Zn2SSe (space group P3m1, No. 156) by PBEsol => E_f -0.7 eV atom⁻¹
Ag3Cu3Sn2 (space group Pmm2, No. 25) by LDA => E_f 0.1 eV atom⁻¹
Sr2TiMnO6 (space group Fm-3m) by LDA => E_f -3.1 eV atom⁻¹
Rb2Sn2O5 (space group P4/mmm, No. 123) by SevenNet-l3i5 (machine-learned potential) => E_f -1.5 eV atom⁻¹
MgAl2O4 (space group Imma) by SCAN (remark: doubtful: it includes the strain energy of another functional's geometry) => E_f -3.3 eV atom⁻¹ [experiment: MgAl2O4 (Fd-3m): formation enthalpy = -2299.9 kJ/mol (298 K)]
Ag3Ga4 (space group I4/mmm, No. 139) by r2SCAN => E_f 0.1 eV atom⁻¹
Pb2ZrTiO6 (lead zirconate titanate 50/50) (space group R3m, No. 160) by LDA => E_f -2.8 eV atom⁻¹
GeV3C3Sn (space group Pmm2, No. 25) by r2SCAN => E_f 0.4 eV atom⁻¹
VSnS4 (space group P3m1, No. 156) by PBE+D3(BJ) => E_f -0.7 eV atom⁻¹
Mo2SeTe3 (space group P3m1) by LDA (remark: doubtful: it includes the strain energy of another functional's geometry) => E_f -0.3 eV atom⁻¹
AlGaP2 (space group Ima2, No. 46) by revPBE (remark: doubtful: it includes the strain energy of another functional's geometry) => E_f -0.5 eV atom⁻¹
MnNi2P (space group Fm-3m, No. 225) by MACE-MPA-0 (machine-learned potential) => E_f -0.2 eV atom⁻¹
CuFe2Se4 (space group Fd-3m, No. 227) by SevenNet-l3i5 (machine-learned potential) => E_f -0.3 eV atom⁻¹
Ti4Co5Pt (space group P4/mmm, No. 123) by r²SCAN+rVV10 (remark: doubtful: it includes the strain energy of another functional's geometry) => E_f -0.2 eV atom⁻¹
Cs2AgSbI6 (caesium silver antimony iodide) (space group P4/mmm, No. 123) by r2SCAN (remark: doubtful: it includes the strain energy of another functional's geometry) => E_f -1.1 eV atom⁻¹
W2CoAg (space group Pmmm) by MACE-MPA-0 (machine-learned potential) => E_f 0.5 eV atom⁻¹